When K2HgSiTe4 (#121) is calculated with PBEsol+D3(BJ), the calculated bandgap energy is 0.80 eV.
We ran HISS on LiVIrAl (#216) and found that its calculated bandgap energy is 1.13 eV.